[r2SCAN+rVV10] Rh(001) coating on LaGaO3(120): interfacial distance = 1.50 Å
[r2SCAN+rVV10] Fe(110) coating on brookite-structured TiO2(110): interfacial distance = 1.46 Å
[r2SCAN+rVV10] Cr(110) coating on AlF3(11−20): interfacial distance = 1.74 Å
[r2SCAN+rVV10] V(110) coating on BeO(11−20): interfacial distance = 2.03 Å
[r2SCAN+rVV10] Ta(110) coating on corundum-structured Al2O3(0001): interfacial distance = 2.11 Å
[r2SCAN+rVV10] Sc(0001) coating on KMgF3(110): interfacial distance = 1.52 Å
[r2SCAN+rVV10] Rh(001) coating on AlF3(01−12): interfacial distance = 1.96 Å
[r2SCAN+rVV10] Pt(001) coating on Y2Si2O7(110): interfacial distance = 2.06 Å
[r2SCAN+rVV10] Ni(111) on ZrO2(110) (polar orthorhombic hafnia structure): interfacial distance = 1.80 Å
[r2SCAN+rVV10] Ir(001) coating on corundum-structured In2O3(01−12): interfacial distance = 1.58 Å
[r2SCAN+rVV10] W(110) coating on LiTaO3(10−10): interfacial distance = 1.27 Å
[r2SCAN+rVV10] NiAl(110) coating on baddeleyite-structured ZrO2(−111): interfacial distance = 1.60 Å
[r2SCAN+rVV10] V(110) on LiYF4(112) (scheelite structure): interfacial distance = 1.79 Å
[r2SCAN+rVV10] Fe(110) coating on ZrSiO4(100): interfacial distance = 1.77 Å
[r2SCAN+rVV10] TiAl(101) coating on polar orthorhombic hafnia-structured ZrO2(110): interfacial distance = 1.09 Å
[r2SCAN+rVV10] V(110) on Ti-ended Ti3AlC2(0001) (312 MAX structure): interfacial distance = 2.42 Å
[r2SCAN+rVV10] Fe(110) coating on rutile-structured GeO2(110): interfacial distance = 1.70 Å
[r2SCAN+rVV10] Zr(0001) coating on YOF(0001): interfacial distance = 1.23 Å
[r2SCAN+rVV10] Nb(110) on LaAlO3(10−10) (rhombohedral perovskite structure): interfacial distance = 1.46 Å
[r2SCAN+rVV10] Pt(111) coating on LiTaO3(10−10): interfacial distance = 1.98 Å
[r2SCAN+rVV10] Ir(001) coating on MgWO4(010): interfacial distance = 2.16 Å
[r2SCAN+rVV10] Cr(110) coating on CaZrO3(001): interfacial distance = 1.45 Å
[r2SCAN+rVV10] Al(001) on LiF(110) (rock salt structure): interfacial distance = 2.34 Å
[r2SCAN+rVV10] Co(0001) on SrMoO4(112) (scheelite structure): interfacial distance = 1.39 Å